First-principles data

a-SiO2 with a surface OH coverage of 4.1 per nm², reaction O-H* + InCp → O-In* + CpH (InCp = (cyclopentadienyl)indium) at a full inhibitor layer of (dimethylamino)trimethylsilane (bound by SiMe3(NMe2) + H* → SiC3H9* + C2H7N; 2.8 per nm²), 1.45 nm² cell, gas at 10 Pa
functional: transition-state theory on HSE06-D3(BJ)//r2SCAN+rVV10
remark: not checked against measurements; one patch of a glass that a learned potential made; the slab has a lower form; with estimated vibrations
lg(r_net / s⁻¹) per site, competing pathways excluded, T = 150 °C: -11.6
lg(r_net / s⁻¹) per site, competing pathways excluded, T = 250 °C: -9.2
lg(r_net / s⁻¹) per site, competing pathways excluded, T = 350 °C: -7.5

a-InGaZnO4 with a surface OH coverage of 6.9 per nm², reaction OH* + aniline → NHPh* + H2O, 1.16 nm² cell, gas at 10 Pa
functional: transition-state theory on r2SCAN+rVV10
remark: not checked against measurements; one patch of a glass that a learned potential made; other bonds change too; the slab has a lower form
−k_B d ln k_des/d(1/T) of the gaseous product at 250 °C: 1.02 eV
log10 of the prefactor of desorption of the gaseous product in s⁻¹ at 250 °C: 17.2
log10 of the desorption rate constant of the gaseous product in s⁻¹ at 250 °C: 7.4

H-terminated Si(110), neutral P atom on Si's site, 1.25 nm² cell
functional: rev-vdW-DF2//r2SCAN+rVV10
remark: r2SCAN+rVV10 missed its lab check
surface segregation energy referenced to layer 6, negative if favored: 0.19 eV
E_seg (layer 6 → layer 2), negative if favorable: 0.05 eV
E_seg (layer 6 → layer 3), negative if favorable: 0.02 eV
layer-6-to-layer-4 segregation energy, negative values favour segregation: 0.00 eV
segregation energy from the sixth atomic layer to the top atomic layer, with that site's H gone to the gas as ½ H2 (negative if favourable): -0.83 eV

NH3(ad) on a Ru(0001) slab preloaded with 2.5 acac ligands per nm², 1.59 nm² cell, acac: acetylacetonate
functional: rev-vdW-DF2
q_Bader(ads): 0.18 e
change in work function due to adsorption: -0.05 eV
ω_max of the adsorbate (harmonic): 3221 cm^-1

gas-phase reaction MnBr(CO)5 → MnBr(CO)4 + CO
functional: ωB97M(2)//PBE0-D3(BJ)
remark: this method missed its lab check
bond dissociation enthalpy at 298 K: 138.5 kJ/mol

amorphous In-Ga oxide (In:Ga = 1:2), O atom (bonded to 3 Ga at 1.86 to 1.94 Å), defect-free, quenched sample 2
functional: r2SCAN
remark: such values missed their lab check; a learned potential made the glass
C_Q(¹⁷O): 5.26 MHz
η (EFG): 0.20

alpha-alumina, Ga–C complex (GaAl–CO), charge +2, C1 symmetry, local vibrational mode: the only one
functional: HSE06 at r2SCAN's lattice
remark: its lab check passed, but had no case like this
harm. freq.: 973 cm^-1

electron-induced dipolar dissociation of gaseous CHCl2Br into Cl⁻ and CHClBr⁺
functional: PBE0-D3(BJ)//ωB97X-D3(BJ)
remark: not checked against measurements
thermodynamic energy threshold E_thr at 0 K: 7.79 eV

Al(CH3)I2 adsorbed on Al-terminated θ-CuAl2(001)
functional: r2SCAN+rVV10//rev-vdW-DF2
remark: the same calculation in rev-vdW-DF2 missed its lab check
adsorption energy E_ads (negative = bound): -1.91 eV
formation energy relative to Al(s), CH4(g), HI(g) and H2(g): -3.23 eV

clean TiN(100), tricarbonyl(trimethylenemethane)ruthenium adsorbed on a full inhibitor layer of acetic acid (bound by AcOH → C2H3O2* + ½ H2; 5.6 per nm²), less one molecule per cell,, 1.78 nm² cell
functional: r2SCAN+rVV10
remark: not checked against measurements
energy of molecular adsorption, with negative values meaning bound: -1.07 eV

F-terminated Si(100)-(2×1) (one F per dimer atom), Cl atom (in Cl3Zr; bonded to Zr; one of 3 alike) of reacted ZrCl4 (split into Cl3FZr (with F from the slab, on F) and Cl (on Si)), coverage 0.85 per nm²
functional: r2SCAN ΔSCF on r2SCAN+rVV10 geometries
remark: its lab check passed, but had no case like this; other products may be lower
Cl 2p3/2 core-electron binding energy (CEBE) from the adsorbate-free substrate's vacuum level on a scale anchored to one measured line: 204.66 eV

beta-Ga2O3 [C2/m], vacancy of Ga next to a vacancy of O, in its lowest form at each charge
functional: HSE06
remark: not checked against measurements
hydrostatic strain-induced shift in formation energy for charge state q = -1 at ΔV/V = -1.5%, with E_F at the valence band maximum: -29 meV
hydrostatic strain-induced shift in formation energy for charge state q = -1 at ΔV/V = +1.5%, with E_F at the valence band maximum: 6 meV
change in defect formation energy at -2% biaxial strain in the (001) plane for charge state -1, with the Fermi level at the VBM: -366 meV
change in defect formation energy at +2% biaxial strain in the (001) plane for charge state -1, with the Fermi level at the VBM: 114 meV
ΔE^f (q = -1, E_F = E_v, σ ∥ [100], ε = -1%): 31 meV
ΔE^f (q = -1, E_F = E_v, σ ∥ [100], ε = +1%): -41 meV

WSi2 (tungsten disilicide), step running along the [1-10] direction on the (110) facet, C11b structure, unreconstructed, one layer high, from the vicinal (1 1 -1) surface with terraces 7.8 Å wide, lowest-energy edge termination in PBEsol at midway chemical potentials, whose least coordinated atom is Si with 5 neighbours, with 1 more Si atom per period than the crystal and its terraces would have
functional: RPBE on rescaled PBEsol geometries
remark: the same calculation in r2SCAN+rVV10 missed its lab check; not converged with the slab's thickness or the k-mesh; the unreconstructed terrace may be unstable against steps
step-edge formation energy per repeat (Δμ at the centre of the window between the elemental limits): -120 meV
formation energy per unit length of step edge (chemical potentials centered between the pure-element bounds): -26.1 meV/Å
step formation energy per period in the W-rich limit (μ_W of pure W): 112 meV
step formation energy per period in the Si-rich limit (μ_Si of pure Si): -351 meV

α-germanium telluride, As-on-Te substitution (AsTe)
functional: r2SCAN+rVV10
Bader charge on As for defect charge state q = -1: -0.58 e

clean (111) facet of Cu, dichlorobis(cyclopentadienyl)hafnium adsorbed, 0.88 nm² cell, gas at 10 Pa
functional: transition-state theory on rev-vdW-DF2//r2SCAN+rVV10
remark: this method missed its lab check on desorption
log10 of the equilibrium fractional coverage of the molecular (non-dissociated) precursor state at 250 °C, ignoring its reactions: -6.8

a-In–Ga–Zn–O with cation ratio In:Ga:Zn = 1:3:6, Zn atom (neighbours O at 1.92, 1.96, 1.97 and 1.98 Å; nearest metal Zn at 2.97 Å; 4.26 Å from the defect) at interstitial H (charge 0; as H on metal; nearest metals Ga at 1.8 Å, Ga at 2.5 Å, Zn at 2.7 Å, Zn at 3.1 Å and Zn at 3.3 Å)
functional: LAK on r2SCAN geometries
remark: a learned potential made the glass; the isotropic part lacks core polarization; this form is never the stable one in HSE06
zinc-67 isotropic hyperfine constant: -10.9 MHz
⁶⁷Zn hyperfine coupling A_xx (smallest-magnitude principal value): -4.3 MHz
intermediate-magnitude principal component of the zinc-67 hyperfine interaction: -12.5 MHz
⁶⁷Zn hyperfine principal value (largest in magnitude): -16.1 MHz